Calculated properties

crystal; symmetry; functional; result
K2AuBr3Cl; Amm2; GGA-PBEsol; heat of formation -1.2 eV/atom
CsPbCO3F; P-6m2; HSE06+BSE; "binding energy of the first direct exciton 0.687 eV; excitation energy of the lowest-lying bright excitonic state 4.319 eV; real part of the complex refractive index at 589 nm with excitonic effects 2.004"